DFT results

compound	space group	theory	remark	energy of mixing from Au3Ag and Ni3Ag in the Pmm2 structure [meV/atom]
NiAu2Ag	Cm	AM05	doubtful: it includes the strain energy of another functional's geometry	35.65